amorphous phase of In-Ga-Zn-O with 5:1:6 cation stoichiometry, In atom (with a share of the trapped electrons; neighbours O at 2.18, 2.18, 2.20, 2.20 and 2.47 Å; nearest metal In at 2.89 Å; 1.91 Å from the defect) at an O vacancy (charge 0; the missing O was bonded to 2 In and 2 Zn; nearest metals In at 1.6 Å, In at 1.9 Å, Zn at 2.3 Å, Zn at 2.7 Å and Zn at 2.9 Å); r²SCAN (remark: not checked against measurements; a learned potential made the glass; with the core hole its sign may differ); initial-state In 1s binding energy relative to the average for indium in the defect-free film 0.38 eV; initial-state chemical shift of the In 1s XPS binding energy from the same atom's defect-free value 0.21 eV
amorphous In-Ga-Zn oxide (In:Ga:Zn = 1:4:1), Ga atom (bonded to 4 O at 1.80 to 1.90 Å) (the lower in coupling of 2 such), defect-free, quenched sample 8; r²SCAN (remark: such values missed their lab check; a learned potential made the glass); ⁷¹Ga quadrupolar coupling constant C_Q -18.8 MHz; EFG asymmetry parameter η 0.55
monoclinic zirconium dioxide (P2$_1$/c), pair made of substitutional Ta on the Zr site and substitutional Si on the Zr site, charge 0, spin 1/2, about C1 symmetry, nucleus: O with 1 Si at 1.66 Å and 2 Zr at 2.14 to 2.20 Å, 1.66 Å from the atom with the most spin; PBEsol on HSE06 geometries (remark: this charge is never the stable one); isotropic ¹⁷O hyperfine constant A$_{iso}$ -62.2 MHz; ¹⁷O dipolar hyperfine coupling T (A∥ = a$_{iso}$ + 2T) -8.04 MHz; nuclear quadrupole coupling constant of ¹⁷O -3.15 MHz; Voronoi spin population of the atom 0.053 electrons
dissociation of adsorbed SiHCl into adsorbed SiCl and H on Mo/Si-terminated tetragonal MoSi$_2$(110); RPBE//rev-vdW-DF2 (remark: no saddle was found on the path; the top lies below the separated reactants or products); activation energy along the proposed path, from the adsorbed reactant 0.05 eV
amorphous In-Ga-Zn oxide (In:Ga:Zn = 1:1:2), O atom (bonded to 1 In, 1 Ga and 1 Zn; 2.98 Å from the defect) at interstitial H (charge -1; as a hydroxyl; nearest metals Ga at 2.3 Å, Ga at 2.4 Å, In at 2.8 Å, In at 2.8 Å and Zn at 2.9 Å); LAK on r2SCAN geometries (remark: such values missed their lab check; a learned potential made the glass; it may ionize in a larger cell; metals trap two of the electrons, and in HSE06 such forms are almost never as stable as charge +1; includes a lasting rearrangement of the glass; the sign means little, as η is near 1); ¹⁷O quadrupolar coupling constant C_Q 4.22 MHz
silicon, pair made of a substitutional Zn atom and a substitutional In atom, in its lowest form at each charge; HSE; relaxation volume in charge state -1 with the Fermi level at the valence band maximum 14.1 Å3; charge-state -1 relaxation volume, Fermi level pinned to the conduction band edge 17.0 Å3; change in formation energy per unit tensile biaxial strain in the (001) plane for charge state -1 with the Fermi level at the valence band maximum -109 meV/%; minimum ∂E$_{form}$/∂ε over orientations, uniaxial tension along [110] with lateral relaxation, charge state -1, Fermi level at E$_v$ -105 meV/%; max. dE_f/dε over orientations (uniaxial stress ∥ [110], tensile ε > 0, q = -1, E$_F$ = E$_{VBM}$) 3 meV/%
gallium arsenide, pair made of a missing As atom and substitutional Mg on the Ga site, charge +1, spin 1/2, about C3v symmetry, nucleus: Ga with 4 As at 2.47 to 2.49 Å, 3.82 Å from the atom with the most spin, mean of 3 alike; PBEsol on HSE06 geometries (remark: this charge is never the stable one; not fully relaxed; the isotropic part lacks core polarization); Fermi contact term for ⁶⁹Ga 12.4 MHz; ⁶⁹Ga anisotropic hyperfine parameter b (A∥ = a + 2b) 1.39 MHz
the reaction Al(CH3)* → Al* + CH3* on Al-terminated Al3Ta(110) precovered with 9.3 C per nm², 1.4 nm² cell; r2SCAN+rVV10//rev-vdW-DF2 (remark: the same calculation in rev-vdW-DF2 missed its lab check on clean surfaces' barriers; the surface itself rearranges; the layer rearranges into a lower form than its reference; the layer has a lower arrangement that the search missed; counts from the reactant's rearranged layer; the top may be too high, as its layer is in a higher form than the reactant's; the search may have missed a lower arrangement of the layer; may include a further rebuilding of the surface; the top lies below the separated reactants or products); activation energy from the adsorbed reactant -0.15 eV